## zb-AlN:Ca,Hf with Ca on 8.33% and Hf on 8.33% of cation sites, no applied stress, one SQS realization with cell contents Al40Ca4Hf4N48
DFT-LDA results
remark: not checked against measurements
a: 4.451 Å

## rearranged model of OH-containing a-InGaZnO4 with HCl adsorbed at an areal density of 6.9 nm⁻², in-plane supercell area: 1.16 nm2
r2SCAN+rVV10 results
remark: a rebuilt layer, which a real surface needn't reach; one patch of a glass that a learned potential made
modification-induced vacuum level shift, measured against the potential deep inside the slab: 2.00 eV

## MoOCl4 on CH3-passivated amorphous SiO2 with 4.1 Si-bound CH3 groups per square nanometre, molecular adsorbate, areal density 0.69 nm⁻²
RPBE-D3//r2SCAN+rVV10 results
remark: not checked against measurements; one small patch, and a learned potential made the glass
adsorption energy E_ads (negative = exothermic): -0.61 eV

## the gas-phase protolysis Rh(CH2CHCH2)(CO)2 + HCOOH → Rh(HCOO)(CO)2 + CH3CHCH2
ωB97X-D3(BJ) results
Δ‡S at 298 K and 1 bar (singlet PES, referenced to separated reactants): -171.7 J/(mol K)
ZPE contribution to ΔH‡ relative to the separated reactants on the singlet surface: -9.1 kJ mol⁻¹

## Ti(0001) with 0.8 F/nm² on the terrace, etch step *TiF2 + *F → TiF3(g) (the Ti is an adatom, and takes F from the terrace), in-plane supercell area: 1.19 nm2
rev-vdW-DF2//r2SCAN+rVV10 results
remark: not checked against measurements; its electronic state is in doubt; r2SCAN+rVV10's magnetism here may be an artefact; the open-shell product is less sure
energy change of reaction through to fully separated products: 4.32 eV
E_des(product): 3.77 eV

## wurtzite GaN:O with 6.25% anion-site substitution and 2.08% of cation sites vacant for charge compensation, σ = 0, Ga47N45O3 supercell
HSE results
remark: not checked against measurements
a: 3.186 Å
c: 5.171 Å

## w-AlN, carbon atom occupying a nitrogen lattice site (CN), charge 0, spin 1/2, about Cs symmetry, nucleus: Al with 3 N at 1.89 Å and 1 C at 1.93 Å, 1.93 Å from the atom with the most spin
HSE results
²⁷Al nuclear quadrupole coupling constant (NQCC): -5.05 MHz
quadrupolar asymmetry parameter η_Q: 0.25
atomic spin population (Voronoi partitioning): 0.004 electrons
l = 0 projected spin population in the atom's PAW sphere: -0.003 electrons
local p-channel spin population (PAW-sphere projection): -0.004 electrons
d-orbital spin population in the atom's PAW sphere: 0.004 electrons

## 4H hexagonal Ag, r2SCAN-relaxed structure
r2SCAN + Boltzmann transport with a constant mean free path results
remark: this method missed its lab check
apparent Hall density at T = 295 K based on the magnitude of the average R_H: 8.64 ×10²² cm⁻³
Hall mobility per nanometre of carrier mean free path (T = 295 K): 0.841 cm² V⁻¹ s⁻¹

## gas-phase reaction Zn(acac)2(NH2Me) → Zn(acac)2 + MeNH2, acac: acetylacetonato
PBE0-D3(BJ) results
remark: not checked against measurements
BDE at 298 K: 43.1 kJ mol⁻¹
ΔS(298 K, 1 bar) for the reaction: 137 J/(mol K)

## HfO2(-111) (monoclinic, hydroxylated, 2.3 terminal OH + 2.3 bridging OH + 2.3 H2O per nm²), O atom (in CHO2; bonded to C; accepting 3 H bonds from O) of reacted HCOOH (split into CHO2 (on Hf) and H (on O)), coverage 0.76 × 10¹⁴ cm⁻²
r2SCAN ΔSCF on r2SCAN+rVV10 geometries results
remark: not checked against measurements; other products may be lower
O 1s core-electron binding energy shift (ΔCEBE) relative to O bound to C in an isolated HCOOH molecule: -1.98 eV
O 1s CLS in the initial-state approximation, relative to O bonded to C in isolated HCOOH molecules: -0.07 eV
final-state relaxation contribution to the O 1s chemical shift from oxygen bonded to carbon in the free HCOOH molecule: -1.91 eV

## reaction C2F3(g) + e⁻ → CF2⁻(g) + CF⁺(g) + e⁻, parent molecule: trifluorovinyl radical
CCSD(T)//ωB97X-D3(BJ) results
remark: not checked against measurements
thermodynamic threshold (T = 0 K): 11.62 eV

## the aqueous reaction Si(OH)(CH3)3 + H2O → CH4 + Si(OH)2(CH3)2, undissociated molecules at 1 mol/L in pure water, no explicit solvent
ωB97M-V/SMD//B3LYP-D4 results
remark: checked against only a few measurements
reaction Gibbs energy Δ_rG at 25 °C: -106.1 kJ mol⁻¹
electronic energy change of the reaction: -96.5 kJ mol⁻¹

## gas-phase conversion of MoF6 to Mo(SiH3)F5 via silylation by SiH4 with release of HF
r2SCAN-D4//ωB97X-D3(BJ) results
remark: not checked against measurements
ΔH of reaction at 298 K: 115.3 kJ mol⁻¹

## amorphous In-Ga-Zn oxide (In:Ga:Zn = 10:1:1), O atom (bonded to 4 In; 2.69 Å from the defect) at an O vacancy holding two H (charge +2; as one H on metal and a hydroxyl; the missing O was bonded to 4 In; nearest metals In at 2.1 Å, In at 2.2 Å, In at 2.3 Å, In at 2.3 Å and In at 3.4 Å)
r²SCAN results
remark: such values missed their lab check; a learned potential made the glass; the sign means little, as η is near 1
¹⁷O QCC (C_Q): -1.42 MHz
η_Q: 0.92

## reaction chd* → cyclo[CH2CHCHCHCHCH]* + H* on Ru(0001) precovered with 1.9 (EtCp) per nm², 1.59 nm² cell, chd: 1,3-cyclohexadiene
harmonic transition-state theory on optB88-vdW//rev-vdW-DF2 results
remark: the same calculation in rev-vdW-DF2 missed its lab check on clean surfaces' barriers; any barrier to entering the layer is left out; may be too fast, as any rise to the separated fragments isn't counted
base-10 logarithm of the reaction probability per incident gas molecule at 300 °C, if not blocked by the layer: 0.0

## Nb_S in free-standing monolayer 2H-MoS2
rev-vdW-DF2 results
remark: not checked against measurements
E^f[X⁰] with bcc Nb and α-S as reference states: 4.25 eV